DFT results

At the r2SCAN with half a core hole level, an O atom (neighbours Zn at 1.98 Å (which has 4 O), In at 2.08 Å (5 O), In at 2.13 Å (4 O), Ga at 2.32 Å (4 O); 2.23 Å from the defect) at an O vacancy (charge 0; the missing O was bonded to 1 In, 2 Ga and 1 Zn; nearest metals Ga at 1.5 Å, Ga at 1.7 Å, Zn at 2.2 Å, In at 2.4 Å and Ga at 3.5 Å) in amorphous InGaZnO4 (1 eV broadening applied, energy calibrant: measured ZnO peak) (remark: such values missed their lab check; a learned potential made the glass) shows an O K-edge absorption threshold (taken at a cross-section of 0.25 Mb) of 531.11 eV, a normalized first moment of the O K-edge XAS spectrum over 528–548 eV of 538.25 eV, an E_peak (O K-edge XAS, peak 1 of 4) of 533.1 eV, an O K-edge absorption peak energy (2nd of 4 peaks) of 535.4 eV, an O K-edge XAS peak energy E_peak (3rd of 4) of 537.1 eV and an O K-edge XANES peak energy (peak 4 of 4) of 540.5 eV.